crystal, symmetry, system, method, remark, result
Mg4AsPN6, Cm, -, r2SCAN+D3(BJ), -, average high-frequency dielectric constant 4.160; mean long-wavelength refractive index 2.040
BaSrBr2I2, Imma, -, DFT-r2SCAN, -, average high-frequency dielectric constant 3.725; mean long-wavelength refractive index 1.930
Sr2AuO2Br, R-3m, on the lattice of Sr2AgO2Br, SG4, -, average high-frequency dielectric constant 3.960; mean long-wavelength refractive index 1.990; birefringence (ne − no) -0.007
Fr2Li3I2Br3, C2/m, -, DFT-PBEsol, -, average high-frequency dielectric constant 3.267; mean long-wavelength refractive index 1.807
CaBiO3, R3, -, DFT-PBEsol, -, average high-frequency dielectric constant 5.331; mean long-wavelength refractive index 2.309; birefringence (ne − no) -0.018
Ca2RuH6, Fm-3m, -, r2SCAN+D3(BJ), -, average high-frequency dielectric constant 4.350; mean long-wavelength refractive index 2.086; birefringence (ne − no) 0.000
CsRb2KAu2Bi2, Pm, -, DFT-PBEsol, doubtful, average high-frequency dielectric constant 8.697; mean long-wavelength refractive index 2.949
MgCd2WO6, R3, at 5 GPa, r2SCAN+D3(BJ)-ATM, -, average high-frequency dielectric constant 4.949; mean long-wavelength refractive index 2.224; birefringence (ne − no) -0.026
Ba2AuO2I, R-3m, -, r2SCAN+D4, -, average high-frequency dielectric constant 3.813; mean long-wavelength refractive index 1.953; birefringence (ne − no) 0.045
KBa2BiO5, Immm, -, r2SCAN+D3(BJ), -, average high-frequency dielectric constant 3.925; mean long-wavelength refractive index 1.981
K3Sc3Se2STe3, Cm, -, DFT-r2SCAN, -, average high-frequency dielectric constant 6.603; mean long-wavelength refractive index 2.570
Ba4RhAsBrCl, P2/m, +1% uniaxial strain along [010], DFT-PBEsol, doubtful, average high-frequency dielectric constant 7.364; mean long-wavelength refractive index 2.714
Cd4Mg2STe5, P3m1, -, DFT-PBEsol, doubtful, average high-frequency dielectric constant 7.441; mean long-wavelength refractive index 2.728
CaPb2Te3, Immm, -, DFT-PBEsol, doubtful: it relaxed to a cell whose proportions differ from the given one's by over 8%, average high-frequency dielectric constant 16.72; mean long-wavelength refractive index 4.089
BaO3, Aea2, at 7.5 GPa, HLE16, -, average high-frequency dielectric constant 2.761; mean long-wavelength refractive index 1.661
BiSbS2Te, P2/m, -, r2SCAN+D3(BJ), doubtful, average high-frequency dielectric constant 17.99; mean long-wavelength refractive index 4.242
LuFCl2, C2/c, -, DFT-r2SCAN, -, average high-frequency dielectric constant 3.356; mean long-wavelength refractive index 1.832
Ca4BiTeSBr, I-4m2, -, DFT-r2SCAN, -, average high-frequency dielectric constant 6.111; mean long-wavelength refractive index 2.472
SnHfO3, R3m, started as R3m, DFT-PBEsol, -, average high-frequency dielectric constant 5.823; mean long-wavelength refractive index 2.413; birefringence (ne − no) -0.086
AgAlGeS4, I-4, -, DFT-PBEsol, -, average high-frequency dielectric constant 6.748; mean long-wavelength refractive index 2.598; birefringence (ne − no) -0.051
ordered Cd0.25Mg0.75O, R-3m, -, AM05, -, average high-frequency dielectric constant 3.862; mean long-wavelength refractive index 1.965; birefringence (ne − no) 0.009
NaInTe2, P-4m2, -, DFT-PBEsol, doubtful, average high-frequency dielectric constant 6.740; mean long-wavelength refractive index 2.596
CsVOBrCl3, P1, -2% biaxial strain in the (100) plane, DFT-r2SCAN, doubtful, average high-frequency dielectric constant 3.358; mean long-wavelength refractive index 1.832
Y4Te3SeS3, C2, -, DFT-r2SCAN, -, average high-frequency dielectric constant 7.460; mean long-wavelength refractive index 2.731